DFT results

the study of a defect (r²SCAN, against HSE06's band edges, with one trapped carrier's self-interaction removed) run on AlZnPS (R3m), point defect P_S finished: defect formation enthalpy at mid-gap E_F under the growth conditions most favourable to the defect = 0.14 eV
the study of a defect (r²SCAN, against HSE06's band edges) run on Ti2Sn3O10 (Cmm2), N on O's site finished: defect formation enthalpy at mid-gap E_F under the growth conditions most favourable to the defect = 2.79 eV
the study of a defect (r²SCAN, against HSE06's band edges) run on CdBeGe2As4 (I-4), point defect Be_i finished: defect formation enthalpy at mid-gap E_F under the growth conditions most favourable to the defect = 2.36 eV, interstitial E_f at E_F = E_g/2 (elemental chemical potential) = 1.84 eV
the study of a defect (r²SCAN, against HSE06's band edges) run on RhSc3O6 (R-3), point defect Rh_Sc finished: defect formation enthalpy at mid-gap E_F under the growth conditions most favourable to the defect = 0.95 eV, formation energy of the defect on its preferred site (Fermi level at midgap, most favourable chemical potentials) = 0.95 eV
the study of a defect (r²SCAN, against HSE06's band edges) run on Bi14MoO24 (P1), interstitial F finished: defect formation enthalpy at mid-gap E_F under the growth conditions most favourable to the defect = -0.15 eV, mid-gap formation enthalpy ΔH_f of the F interstitial (Δμ_F = 0 relative to the element) = -3.32 eV
the study of a defect (r²SCAN, against HSE06's band edges, with one trapped carrier's self-interaction removed) run on ordered Cd0.5Zn0.5S (P-4m2), point defect Tl_Cd finished: defect formation enthalpy at mid-gap E_F under the growth conditions most favourable to the defect = 0.32 eV
the study of a defect (r²SCAN+rVV10, against HSE06's band edges) run on Sc2TeS2 (Immm), interstitial Ag finished: defect formation enthalpy at mid-gap E_F under the growth conditions most favourable to the defect = 0.02 eV, interstitial E_f at E_F = E_g/2 (elemental chemical potential) = 0.02 eV
the study of a defect (r²SCAN, against HSE06's band edges) run on pyrochlore Sc2Si2O7 (Fd-3m), point defect Li_i finished: defect formation enthalpy at mid-gap E_F under the growth conditions most favourable to the defect = 1.57 eV, interstitial E_f at E_F = E_g/2 (elemental chemical potential) = -0.06 eV
the study of a defect (r²SCAN, against HSE06's band edges) run on ordered LiTa0.5Nb0.5O3 (R3), point defect Mo_Ta finished: defect formation enthalpy at mid-gap E_F under the growth conditions most favourable to the defect = -0.54 eV
the study of a defect (r²SCAN, against HSE06's band edges) run on ordered Mg0.5Hg0.5SiAs2 (I-4), point defect Al_Si finished: defect formation enthalpy at mid-gap E_F under the growth conditions most favourable to the defect = 0.37 eV, formation energy of the defect on its preferred site (Fermi level at midgap, most favourable chemical potentials) = 0.34 eV
the study of a defect (r²SCAN+rVV10, against HSE06's band edges) run on 1T-TiS2 (P-3m1), interstitial Mg finished: defect formation enthalpy at mid-gap E_F under the growth conditions most favourable to the defect = -0.29 eV, interstitial E_f at E_F = E_g/2 (elemental chemical potential) = -3.06 eV
the study of a defect (r²SCAN, against HSE06's band edges) run on Al2Ge2O7 (C2/c), point defect Cu_i finished: defect formation enthalpy at mid-gap E_F under the growth conditions most favourable to the defect = 1.04 eV, interstitial E_f at E_F = E_g/2 (elemental chemical potential) = 1.04 eV